Simulation summary

SevenNet-l3i5 (machine-learned potential) gives Sr2Ni2As2N (C2/m) (-1% uniaxial strain along [001]) an energy difference ΔE with respect to the unstrained lattice of 0.341 meV atom⁻¹ and a uniaxial stress (+ tensile, − compressive) of -0.557 GPa.

r2SCAN meta-GGA predicts that Sr2La2NiW2O12 (R-3m) (at 10 GPa) has a unit-cell edge length a of 5.464 Å, a lattice parameter c of 26.08 Å, a density of 7.917 g/cm3, an average nearest-neighbor distance of 2.040 Å, a shortest O nearest-neighbour distance of 1.837 Å and a d_max from O to its first coordination shell of 1.978 Å.

HSE06+D3(BJ) gives NbTiMoS6 (P3m1) an electronic density of states near the Fermi level (within about 0.2 eV) of 0.264 states/eV per atom.

HSE06 hybrid DFT predicts that VGeO4 (I-4) has a computed E_g of 2.76 eV.

r2SCAN+rVV10 gives SrScPt2Ga2 (P-3m1) a computed E_g of 0.00 eV.

r2SCAN meta-GGA predicts that Ba4Zr3Te10 (I4/mmm) has an electronic density of states near the Fermi level (within about 0.4 eV) of 0.189 states/eV per atom.

rMS-RPBEl gives Fe2Pt3Ni2 (Cm) (-3% biaxial strain in the (010) plane, other dimensions held) an electronic density of states near the Fermi level (within about 0.2 eV) of 0.835 states/eV per atom, a spin polarisation near the Fermi level of -42.78 % and a largest atomic spin magnetic moment of 2.962 μB.

HSE06 hybrid DFT gives SrCu3InSe4 (Ama2) a computed E_g of 1.53 eV.